Simulation summary

According to RPBE + defect scattering theory, Al₃Hf [I4/mmm] (D0₂₂ phase) (remark: not checked against measurements; spin-orbit coupling would change it) has a residual resistivity rise per at.% of Hf above stoichiometry, dilute limit, excess Hf replacing Al on the 2b Wyckoff site of 7.82 μΩ cm.